1. vacancy-compensated Gd-doped Pca2₁ Hf<sub>0.5</sub>Zr<sub>0.5</sub>O<sub>2</sub>, Gd on 12.5% of cation sites and vacancies on 3.12% of O sites, in-plane lattice fixed to the polar phase's (001) plane at 0% biaxial strain, most stable orientation of this phase, one Hf<sub>14</sub>Zr<sub>14</sub>Gd<sub>4</sub>O<sub>62</sub> special quasirandom structure: r²SCAN+rVV10 effective CN of Gd 6.8, average bond distance of Gd to its bonded neighbors 2.320 angstrom, effective CN of Hf 6.5, average bond distance of Hf to its bonded neighbors 2.122 angstrom, effective CN of Zr 6.6, average bond distance of Zr to its bonded neighbors 2.144 angstrom